Computed values

In2O6Sr3 (I4/mmm), -1.5% biaxial strain in the (001) plane by r2SCAN => out-of-plane strain normal to (001) 1.098 %
Al3Co6Hf2Mo (P4/mmm), +3.6% biaxial strain in the (001) plane by PBEsol => out-of-plane strain normal to (001) -3.532 %
Pt6ZnSb (P4/mmm), -2.4% biaxial strain in the (001) plane by r2SCAN => out-of-plane strain normal to (001) 3.032 %
Al5Cu2Ni2Rh (P4mm), +0.5% biaxial strain in the (001) plane by r2SCAN => out-of-plane strain normal to (001) -0.643 %